DFT results

* IrSi (iridium monosilicide) (No. 14), (010) facet, 11.4 Å thick film: DFT-r2SCAN E_surf 2.2 J/m²
* (001)-oriented Ti2Au surface (No. 139), 5.6 Å thick film: r2SCAN-L E_surf 2.8 J/m²